Calculated properties

We ran r2SCAN+rVV10 on MgPb2S2Se in I4/mmm (remark: doubtful: it includes the strain energy of another functional's geometry) and found that its energy of formation is -0.9 eV/atom.

When Rb$_4$Cl$_3$F in Pm$\bar{3}$m is calculated with GGA-PBEsol, the density is 2.975 g/cm³, the mean distance to the nearest neighbour is 3.194 Å, the lattice constant a is 6.389 Å, the mean distance from Cl to its 6 nearest neighbours is 3.194 Å and the mean distance from F to its 6 nearest neighbours is 3.194 Å.